Simulation summary

Calculations on Mg3N2 (trimagnesium dinitride) (space group No. 194) (spin-paired calculation) with r²SCAN yield an atomic volume of 12.5 A^3/atom.
With r²SCAN, we obtain for La3MnN5 (space group No. 140) a formation energy from the elements of -1.25 eV per atom.
With HSE06, we obtain for Be2SnF8 (space group No. 55) a calculated bandgap energy of 7.63 eV.
Calculations on LiBSe2O8 (space group P-4) with AFQMC on cohesion (with the RPA's size correction) yield an AFQMC cohesive energy of 4.15 eV per atom and a correlation share of E_coh of 51 %.
With r²SCAN+rVV10, we obtain for Sc7Zr2S11 (space group No. 12) a bulk modulus B of 93 GPa.
Calculations on GeIrO3 (space group Pmn21) with r²SCAN yield an atomic volume of 10.5 A^3/atom.
With LDA, we obtain for PdIn (space group Pm-3m) a magnetic moment per atom of 0.00 μB per atom.
With PBEsol, we obtain for a (102)-oriented YFe2Al2C surface (space group No. 123) (spin-paired calculation) a surface formation energy of 1.97 J/m^2.